DFT results

With r2SCAN, we obtain for ZrCu<sub>2</sub>Na<sub>2</sub>S<sub>4</sub> (#12) an E<sub>form</sub> of -1.2 eV/atom.